DFT-HSE06 predicts that GaAl<sub>3</sub>BP<sub>5</sub> in No. 8 has an a-axis lattice constant of 19.48 angstrom, a unit cell dimension b of 3.707 angstrom, a unit cell dimension c of 5.308 angstrom, a mass per unit volume of 2.848 g/cm3, a mean NN distance of 2.211 angstrom and a conventional unit cell angle β of 105.8 °.